r²SCAN run on zincblende GeSi, tungsten-on-germanium substitution (WGe), ordered host, defect in charge state -2 finished: W displacement from the ideal lattice site = 0.00 angstrom